Calculated properties

| compound | case | functional | remark | result |
|---|---|---|---|---|
| monoclinic ZrO₂, space group P21/c, with Ba on 6.25% and Mo on 6.25% of cation sites | stress-free, one quasi-random Zr28Ba2Mo2O64 cell | r²SCAN+rVV10 | the monoclinic phase is strongly distorted | Bader charge of Ba (average) 1.55 e; Bader charge of Zr (average) 2.68 e; Bader charge of Mo (average) 2.87 e; Bader charge of O (average) -1.31 e |
| HfO₂:Ba (Pca2₁, 3.12% cation-site substitution, 1.56% of O sites vacant for charge balance) | clamped to the polar phase's (111) plane at 0% biaxial strain, in its own lowest orientation, one quasi-random Hf31BaO63 cell | r²SCAN+rVV10 | - | Bader charge of Ba (average) 1.52 e; Bader charge of Hf (average) 2.73 e; Bader charge of O (average) -1.36 e |
| ZrO₂:Ba (Pca2₁, 3.12% cation-site substitution, 1.56% of O sites vacant for charge balance) | clamped to the polar phase's (111) plane at +1% biaxial strain, in its own lowest orientation, one quasi-random Zr31BaO63 cell | r²SCAN+rVV10 | - | Bader charge of Ba (average) 1.53 e; Bader charge of Zr (average) 2.69 e; Bader charge of O (average) -1.34 e |
| barium-doped tetragonal Hf₀.₂₅Zr₀.₇₅O₂ (space group P42/nmc) with Ba on 6.25% of its cation sites and compensating vacancies on 3.12% of its O sites | stress-free, one quasi-random Zr23Hf7Ba2O62 cell | r²SCAN+rVV10 | the tetragonal cell is distorted, and is tetragonal only on average | Bader charge of Ba (average) 1.55 e; Bader charge of Zr (average) 2.69 e; Bader charge of Hf (average) 2.73 e; Bader charge of O (average) -1.35 e |
| monoclinic (P21/c) ZrO2 with Ba on 6.25% of the cation sites and compensating vacancies on 3.12% of the O sites | clamped to the polar phase's (001) plane at 0% biaxial strain, in its own lowest orientation, one quasi-random Zr30Ba2O62 cell | r²SCAN+rVV10 | - | Bader charge of Ba (average) 1.54 e; Bader charge of Zr (average) 2.67 e; Bader charge of O (average) -1.34 e |
| barium-doped tetragonal Hf₀.₅Zr₀.₅O₂ (space group P42/nmc) with Ba on 3.12% of its cation sites and compensating vacancies on 1.56% of its O sites | clamped to the polar phase's (111) plane at +3% biaxial strain, in its own lowest orientation, one quasi-random Zr16Hf15BaO63 cell | r²SCAN+rVV10 | the tetragonal cell is distorted, and is tetragonal only on average | Bader charge of Ba (average) 1.55 e; Bader charge of Hf (average) 2.72 e; Bader charge of Zr (average) 2.69 e; Bader charge of O (average) -1.36 e |
| HfO₂:Ba (9.38 cat%) in the monoclinic P21/c phase with compensating V_O on 4.69% of sites | stress-free, one quasi-random Hf29Ba3O61 cell | r²SCAN+rVV10 | - | Bader charge of Ba (average) 1.54 e; Bader charge of Hf (average) 2.70 e; Bader charge of O (average) -1.36 e |
| antipolar orthorhombic (Pbca) Hf0.5Zr0.5O2 with Ba on 9.38% of the cation sites and compensating vacancies on 4.69% of the O sites | stress-free, one quasi-random Zr15Hf14Ba3O61 cell | r²SCAN+rVV10 | - | Bader charge of Ba (average) 1.54 e; Bader charge of Hf (average) 2.71 e; Bader charge of Zr (average) 2.67 e; Bader charge of O (average) -1.35 e |
| Hf₀.₅Zr₀.₅O₂:Ba (6.25 cat%) in the monoclinic P21/c phase with compensating V_O on 3.12% of sites | clamped to the polar phase's (001) plane at -2% biaxial strain, in its own lowest orientation, one quasi-random Hf15Zr15Ba2O62 cell | r²SCAN+rVV10 | - | Bader charge of Ba (average) 1.53 e; Bader charge of Hf (average) 2.71 e; Bader charge of Zr (average) 2.66 e; Bader charge of O (average) -1.35 e |
| tetragonal (P42/nmc) Hf0.5Zr0.5O2 with Ba on 6.25% of the cation sites and compensating vacancies on 3.12% of the O sites | stress-free, one quasi-random Hf15Zr15Ba2O62 cell | r²SCAN+rVV10 | the tetragonal cell is distorted, and is tetragonal only on average | Bader charge of Ba (average) 1.55 e; Bader charge of Hf (average) 2.72 e; Bader charge of Zr (average) 2.69 e; Bader charge of O (average) -1.36 e |
| ZrO₂ + 3.12 at.% Ba (cation basis), orthorhombic Pbca, antipolar, with 1.56% of O sites empty to balance the dopant charge | stress-free, one quasi-random Zr31BaO63 cell | r²SCAN+rVV10 | - | Bader charge of Ba (average) 1.54 e; Bader charge of Zr (average) 2.68 e; Bader charge of O (average) -1.34 e |